rhombohedral RhHf3S6 in R-3 | DFT-r2SCAN | shortest Rh–S bond length: 2.50 Å | shortest Hf–S bond length: 2.53 Å
Ca2Sb2O6(O2) in P-1 | DFT-r2SCAN | minimum O–O interatomic distance: 1.44 Å | shortest Sb–O bond length: 1.89 Å | shortest Ca–O bond length: 2.26 Å
tetragonal CrFe8 in I4/mmm | DFT-r2SCAN | minimum Fe–Fe interatomic distance: 2.45 Å | shortest Cr–Fe bond length: 2.50 Å
tetragonal Tl2CaCuCl6 in P4/mmm | r2SCAN+rVV10 | shortest Cu–Cl bond length: 2.22 Å | shortest Ca–Cl bond length: 2.58 Å | shortest Tl–Cl bond length: 3.39 Å
tetragonal WPt4 in I4/m | DFT-r2SCAN | minimum Pt–Pt interatomic distance: 2.74 Å | shortest W–Pt bond length: 2.75 Å
orthorhombic Rb4AuH3 in Pmmm | r2SCAN+rVV10 | shortest Rb–H bond length: 2.89 Å | shortest Rb–Au bond length: 3.20 Å
monoclinic Ag2ZrTe3 in C2/m | r2SCAN+rVV10 | shortest Ag–Te bond length: 2.75 Å | shortest Zr–Te bond length: 2.80 Å
orthorhombic Mg2RuIrSn4 in Amm2 | DFT-r2SCAN | shortest Ir–Sn bond length: 2.72 Å | shortest Ru–Sn bond length: 2.72 Å | shortest Mg–Ru bond length: 2.80 Å | shortest Mg–Ir bond length: 2.81 Å
monoclinic NiRuAs6 in C2/m | DFT-r2SCAN | shortest Ni–As bond length: 2.38 Å | shortest Ru–As bond length: 2.42 Å
tetragonal Ba2CaMg3 in P4/mmm | DFT-r2SCAN | shortest Ca–Mg bond length: 3.46 Å | shortest Ba–Mg bond length: 3.77 Å
monoclinic Na2LaPrS4 in P2/m | r2SCAN+rVV10 | shortest Pr–S bond length: 2.87 Å | shortest La–S bond length: 2.88 Å | shortest Na–S bond length: 2.95 Å
tetragonal HfRhIr2 in P4/mmm | DFT-r2SCAN | shortest Hf–Rh bond length: 2.78 Å | minimum Ir–Ir interatomic distance: 2.78 Å
Pt2IrS6 in C2/m | r2SCAN+rVV10 | shortest Ir–S bond length: 2.36 Å | shortest Pt–S bond length: 2.38 Å
tetragonal Ca2RhPt3Al4 in P-4m2 | DFT-r2SCAN | shortest Pt–Al bond length: 2.47 Å | shortest Rh–Al bond length: 2.47 Å | shortest Ca–Al bond length: 3.24 Å
Ca3Ni8Cu in R3m | DFT-r2SCAN | minimum Ni–Ni interatomic distance: 2.40 Å | shortest Ni–Cu bond length: 2.72 Å | shortest Ca–Ni bond length: 2.75 Å
RbK2CeF8 in I-4m2 | DFT-r2SCAN | shortest Ce–F bond length: 2.27 Å | shortest K–F bond length: 2.72 Å | shortest Rb–F bond length: 2.79 Å
orthorhombic LaGaAl2 in Ama2 | DFT-r2SCAN | minimum Al–Al interatomic distance: 2.73 Å | shortest Ga–Al bond length: 2.74 Å | shortest La–Ga bond length: 3.20 Å
hexagonal Y5Sn3S in P63/mcm | DFT-r2SCAN | shortest Y–S bond length: 2.77 Å | shortest Y–Sn bond length: 3.14 Å
tetragonal Co2Ni in I4/mmm | DFT-r2SCAN | minimum Co–Co interatomic distance: 2.46 Å | minimum Ni–Ni interatomic distance: 2.47 Å
orthorhombic RbPdNp2Se4 in Cmcm | r2SCAN+rVV10 | shortest Pd–Se bond length: 2.51 Å | shortest Np–Se bond length: 2.84 Å | shortest Rb–Se bond length: 3.28 Å
Y2Sc2C2N in C2/m | DFT-r2SCAN | shortest Sc–N bond length: 2.21 Å | shortest Sc–C bond length: 2.22 Å | shortest Y–C bond length: 2.44 Å
tetragonal Co2FeAl in P4/mmm | DFT-r2SCAN | shortest Co–Al bond length: 2.45 Å | shortest Co–Fe bond length: 2.45 Å
CaMg14Sn in Amm2 | DFT-r2SCAN | minimum Mg–Mg interatomic distance: 3.11 Å | shortest Mg–Sn bond length: 3.15 Å | shortest Ca–Sn bond length: 3.18 Å
hexagonal V4AlGeC2 in P-6m2 | DFT-r2SCAN | shortest V–C bond length: 2.01 Å | shortest V–Ge bond length: 2.60 Å | shortest V–Al bond length: 2.73 Å